Simulation summary

URuH5 (Immm) / r²SCAN / volume per atom 8.7 A^3/atom
Fe4ZnGa11 (P2/m) / r²SCAN / volume per atom 15.7 A^3/atom
Rb2Pu2ZrSe6 (C2/m) / r2SCAN+rVV10 / volume per atom 32.4 A^3/atom
NaGa2PaI8 (P2/m) / r2SCAN+rVV10 / volume per atom 40.6 A^3/atom
Ba2PdZn5 (Cmcm) / r²SCAN / volume per atom 23.1 A^3/atom
Y6Au2TeSe3 (C2/m) / r2SCAN+rVV10 / volume per atom 25.2 A^3/atom
HfZrIn2 (Cmmm) / r²SCAN / volume per atom 21.6 A^3/atom
PtAu(SO4)2 (C2/m) / r²SCAN / volume per atom 14.8 A^3/atom